We ran r2SCAN+rVV10 with HSE06 band edges on I4/mmm Th2N2Te(103) on Pm-3m BaSnO3(110) and found that its valence offset (film less substrate) is 2.88 eV and its conduction offset (film less substrate) is 2.34 eV. We ran r2SCAN+rVV10 with HSE06 band edges on cubic CsCl(110) on top of tetragonal BaS3(100), fit 2 and found that its valence offset (film less substrate) is -2.15 eV and its conduction offset (film less substrate) is 1.98 eV.